First-principles data

Calculations on orthorhombic AlInN$_2$(100) [wurtzite (11-20)] covered by rhombohedral RbLaSe$_2$(10$\bar{1}$4) with r²SCAN+rVV10 yield a work of separation of 0.90 J/m², a shortest distance across of 2.45 Å and an interface dipole of -0.56 eV.
With HSE06, we obtain for yttrium substitution for cobalt at the seven-fold CoSi$_2$(001)/Si(001) interface (1.69×10¹⁴ per cm²) (remark: another sort of site lies lower; a lone dopant may differ; an idealized interface; the same calculation in r2SCAN failed its lab check) an electron barrier of 0.26 eV and a hole barrier of 0.89 eV.
Calculations on a PdSi/AlP(001) stack with r²SCAN with HSE06 band edges (remark: this method failed a lab check: a barrier's change between two contacts on one III–V crystal; this method failed a lab check: a barrier's change between two nitrides or other such compounds on Si or Ge) yield an electron barrier of 0.77 eV and a hole barrier of 1.49 eV.
Calculations on a MoSi$_2$/F-terminated diamond(110) stack with r²SCAN with HSE06 band edges (remark: this method failed its lab check) yield an electron barrier of 1.46 eV and a hole barrier of 3.84 eV.
Calculations on the interface of Al$_{0.375}$Ga$_{0.625}$As$_{0.5625}$Sb$_{0.4375}$ with In$_{0.125}$Ga$_{0.875}$As$_{0.5625}$Sb$_{0.4375}$, (001) orientation, at the in-plane lattice constant of InP with HSE06 + spin-orbit coupling yield an electron barrier from the first layer into the second of -0.411 eV, a hole barrier from the first layer into the second of -0.182 eV, a calculated first layer's gap of 1.216 eV and a calculated second layer's gap of 0.623 eV.
Calculations on the hexagonal InGaO$_3$(10$\bar{1}$2)/tetragonal HgCdTe$_2$(001) [zincblende (100)] heterointerface with r²SCAN+rVV10 with HSE06 band edges yield a valence offset (film less substrate) of -3.18 eV and a conduction offset (film less substrate) of -0.32 eV.
Calculations on I41/a BaMoO4(101) on P42/mnm MgF2(101) with r²SCAN+rVV10 with HSE06 band edges yield a valence offset (film less substrate) of 1.73 eV and a conduction offset (film less substrate) of -2.38 eV.
With r²SCAN+rVV10 with HSE06 band edges, we obtain for P21/c La2SiO5(010) on R3m MoS2(0001) a valence offset (film less substrate) of -1.33 eV and a conduction offset (film less substrate) of 3.50 eV.
With r²SCAN+rVV10, we obtain for K(110) on top of Fe2P-structured Pd$_2$Si(0001) a work of separation of 1.23 J/m², a work of adhesion (at most twice the metal's surface energy) of 0.26 J/m², a contact angle of 0 degrees and a spacing of 2.50 Å.
Calculations on cubic SrTe(100) covered by tetragonal AlGaAs$_2$(112) [zincblende (110)] with r²SCAN+rVV10 yield a work of separation of 0.35 J/m², a shortest distance across of 2.81 Å and an interface dipole of 1.06 eV.
With r²SCAN+rVV10 with HSE06 band edges, we obtain for trigonal Ti$_3$O(10$\bar{1}$0) on monoclinic La$_2$Si$_2$O$_7$(001) (remark: this method failed a lab check: a barrier's change between two metals on one substrate) an electron barrier of 2.37 eV and a hole barrier of 4.58 eV.
Calculations on Cl as an interstitial at the interface of NiSi2(001) on Si(001) (1.69×10¹⁴ per cm²) with HSE06 (remark: another sort of site lies lower; a lone dopant may differ; an idealized interface; the same calculation in r2SCAN failed its lab check) yield an electron barrier of 0.62 eV and a hole barrier of 0.53 eV.
With r²SCAN+rVV10 with HSE06 band edges, we obtain for the cubic CdS(100)/cubic RuS$_2$(100) heterointerface a valence offset (film less substrate) of -0.88 eV and a conduction offset (film less substrate) of -0.52 eV.
Calculations on Rh(001) on top of rutile-structured ZnF$_2$(100) with r²SCAN+rVV10 (remark: this method failed a lab check: a work of adhesion's change between two substrates) yield a work of separation of 0.86 J/m², a work of adhesion (at most twice the metal's surface energy) of 0.86 J/m² and a contact angle of 136 degrees.
With r2SCAN, we obtain for an AuSb$_2$/4H-SiC(0001) stack an interface energy of 1.78 J/m².
With r²SCAN+rVV10, we obtain for P63/mmc La(0001) on Im-3m W(111) a work of separation of 3.30 J/m², a shortest distance across of 2.72 Å and a contact potential of -0.94 eV.
Calculations on P-421m BaS3(100) on P63mc BeO(10-10) with r²SCAN+rVV10 yield a work of separation of 0.69 J/m², a shortest distance across of 2.18 Å and an interface dipole of -0.01 eV.
Calculations on a Tl/Ga$_2$AsP(001) stack with r2SCAN yield an interface energy of 0.79 J/m².
With r²SCAN+rVV10 with HSE06 band edges, we obtain for the Nb(110)/MoTe$_2$ monolayer contact (remark: this method failed a lab check: a barrier's change between two contacts, against spectra) an electron barrier of 0.631 eV and a hole barrier of 0.745 eV.
With r²SCAN+rVV10, we obtain for cubic NiAl(111) covered by trigonal La$_2$O$_3$(0001) (remark: this method missed its lab check) a static permittivity of the film's bulk crystal along the normal of 24.9 and an electronic permittivity of the film's bulk crystal along the normal of 4.42.
Calculations on the NbN(100)/Bi$_2$Te$_3$ monolayer contact with r²SCAN+rVV10 yield a unrelaxed work of separation of 0.957 J/m², a spacing of 2.887 Å, a work function of the contact of 3.213 eV and a change of vacuum level on adding the sheet of 0.889 eV.
Calculations on P42/nmc ZrO2(101) on P63/mmc MoS2(0001) with r²SCAN+rVV10 yield a work of separation of 0.35 J/m², a shortest distance across of 2.92 Å and an interface dipole of -0.01 eV.
Calculations on a RhTe/GaN(0001) stack with r²SCAN with HSE06 band edges (remark: this method failed its lab check) yield an electron barrier of 0.15 eV and a hole barrier of 3.00 eV.
Calculations on an In2Se3-tet/PtSSe heterobilayer with r²SCAN+rVV10 with HSE06 band edges yield an electron barrier from the lower sheet into the upper of -0.107 eV.
Calculations on a GaS/HfSSe heterobilayer with r²SCAN+rVV10 with HSE06 band edges yield an electron barrier from the lower sheet into the upper of 1.251 eV.
Calculations on the interface between crystalline Ta$_3$Al and a-Al$_2$O$_3$ with r2SCAN (remark: a learned potential made the glass; this method failed its lab check) yield an effective work function of 3.969 eV.
Calculations on As in place of Ge or Si at the interface of Ge on Si0.25Ge0.75(001) (1.59×10¹⁴ per cm²) with r2SCAN (remark: the alloy is an ordered stand-in) yield an energy relative to the main interface site (in place of Ge, in the interior of Si0.25Ge0.75) of 0.00 eV, an energy relative to the main interface site (in place of Si, in the interior of Si0.25Ge0.75) of 0.07 eV, an energy relative to the main interface site (in place of Si, in the sixth atomic layer of Si0.25Ge0.75) of 0.07 eV, an energy relative to the main interface site (in place of Ge, in the third atomic layer of Si0.25Ge0.75) of 0.00 eV, an energy relative to the main interface site (in place of Ge, in the second atomic layer of Si0.25Ge0.75) of 0.00 eV and an energy relative to the main interface site (in place of Ge, in the first atomic layer of Si0.25Ge0.75) of 0.03 eV.
Calculations on the interface of KNbO$_3$ with LaScO$_3$, (001) orientation, at the in-plane lattice constant of KNbO$_3$ with a dielectric-dependent hybrid + spin-orbit coupling yield a hole barrier from the first layer into the second of 0.103 eV, a calculated first layer's gap of 2.889 eV and a calculated second layer's gap of 6.197 eV.
With r²SCAN+rVV10, we obtain for hexagonal SrP(10$\bar{1}$0) covered by orthorhombic PtSi(101) a shortest distance across of 2.40 Å and an interface dipole of 2.48 eV.
Calculations on tetragonal Nb$_3$B$_2$(100) on hexagonal InGaO$_3$(10$\bar{1}$0) with r²SCAN+rVV10 with HSE06 band edges (remark: this method failed a lab check: a barrier's change between two metals on one substrate) yield an electron barrier of 0.12 eV and a hole barrier of 3.18 eV.
With r²SCAN+rVV10 with HSE06 band edges, we obtain for the tetragonal ZnSnP$_2$(110)/tetragonal Si$_3$Ge(112) [diamond structure (110)] heterointerface, lattice match 3 (remark: not checked against measurements) a valence offset (film less substrate) of -0.44 eV and a conduction offset (film less substrate) of 0.45 eV.
Calculations on the interface between crystalline NbWC$_2$ and a-ZrO$_2$, with 4.5 O/nm² at the interface with r²SCAN with HSE06 band edges (remark: a learned potential made the glass; doubtful) yield a hole barrier of 3.884 eV.